Crystal & Symmetry & Case & Method & Theoretical energy gap [eV] \\
\hline
LaZn3Al & I4mm & - & rMS-RPBEl & 0.00 \\
trigonal AgNiIn3 & P3m1, no. 156 & - & HSE & 0.00 \\
tetragonal KAgSe & P4/nmm, no. 129 & +5.4% shear strain between [001] and [110] & DD-r2SCANH & 1.90 \\
tetragonal CrMn2Ni & P4/mmm, no. 123 & +0.75% uniaxial strain along [100] & LAK & 0.00 \\
In2Ga4SbP5 & Cm & - & LAK & 0.45 \\
hexagonal BaGeTeO6 & P-6c2, no. 188 & - & evGW0@r2SCAN & 6.01 \\
orthorhombic ordered Ba2Zn0.5Cd0.5 & Cmmm, no. 65 & - & GGA-PBEsol & 0.00 \\
Ge5Si & P-3m1 & - & r2SCAN+rVV10 & 0.24 \\
trigonal GaAlSeS & P3m1, no. 156 & -3% biaxial strain in the (0001) plane & GW (G0W0@r2SCAN) & 2.40 \\
BeMg2ZnTe4 & P-42m & - & r2SCAN0 & 3.69 \\
Li5Se & P-62m & on the lattice of Ag5Se & HISS & 0.00 \\
La4SnSe3 & I4/mmm & +1.6% uniaxial strain along [100] & HSE & 0.00 \\